Simulation summary

ordered Si0.5Ge0.5Cl2 [Pmn21, no. 31] by HSE06+D3 => calculated band gap 2.9 eV
AsGa2In3P4 [Imm2, no. 44] by DD-r2SCANH => calculated band gap 1.4 eV
AsMo3P2 [P-6m2, no. 187], fixed Ta3AsP2 cell by DFT-r2SCAN => calculated band gap 0.0 eV
MgHg2SSe2 [Cmc21] by r2SCANh => calculated band gap 1.3 eV
Ag6O6P2SSe [R3, no. 146] by DFT (LDA) => calculated band gap 0.7 eV
GaAlB2AsP3 [Pm] by DFT-HSE06 => calculated band gap 1.2 eV
intermetallic Y2Co2Cu [Immm, no. 71], fixed Y2Ir2Cu cell by DFT-HSE06 => calculated band gap 0.0 eV
MgInBr2Cl [P4/mmm], +2% uniaxial strain along [110] by revM11 (remark: doubtful: the run may have ended in a false, metastable or unconverged electronic or spin state) => calculated band gap 8.2 eV
ordered ZnS0.2Te0.8 [R3m, no. 160] by SCAN => calculated band gap 0.8 eV
LaHf3 [P-6m2] by DFT-HSE06 => calculated band gap 0.0 eV
C2NO3Y6 [C2/m, no. 12], pressure: 6 GPa by r2SCAN+SOC => calculated band gap 0.0 eV
Ge2Si3Sn [P3m1, no. 156], -2.4% [0001] uniaxial strain, lateral dimensions fixed by DFT-r2SCAN (remark: doubtful: the gap is so narrow that the bands may be crossed or inverted) => calculated band gap 0.1 eV
AgGa4InS3Se4Te [Cm, no. 8] by DFT-r2SCAN => calculated band gap 0.8 eV
Ca3As2 (tricalcium diarsenide) [P-3m1, no. 164] by DFT-PBEsol => calculated band gap 0.8 eV
S2Se2SnTa [C2/m, no. 12] by r2SCAN+rVV10 => calculated band gap 0.0 eV
AgSbO2 [C2/c], on the lattice of NaSbO2 by DD-r2SCANH => calculated band gap 2.5 eV
magnesium mercury zinc selenide MgHg2ZnSe4 [R3m, no. 160] by HISS+SOC => calculated band gap 1.2 eV
AgC2N3 [Pnma], -3% uniaxial strain along [001] by DFT-r2SCAN => calculated band gap 4.0 eV
GaAl3P2Sb2 [P-4m2] by rev-vdW-DF2 => calculated band gap 0.8 eV
LN-type zinc metatitanate by DD-RSH-CAM => calculated band gap 5.8 eV; vs experiment: ZnTiO3 (R-3): band gap 3.1 eV
osbornite (titanium(III) nitride) by DFT (LDA) => calculated band gap 0.0 eV; vs experiment: band gap 0 eV (rock-salt (B1), a metal, no gap)
CdMgS6Si2 [R3, no. 146] by DFT-HSE06 => calculated band gap 2.4 eV
magnesium cadmium zinc oxide Mg2CdZnO4 [P4mm, no. 99], biaxially strained by -1.5% in the (001) plane by DFT-HSE06 => calculated band gap 1.8 eV
intermetallic TaAl [P63/mmc, no. 194] by DFT (LDA) => calculated band gap 0.0 eV; vs experiment: TaAl (phase not stated): band gap 0 eV (metallic, no gap)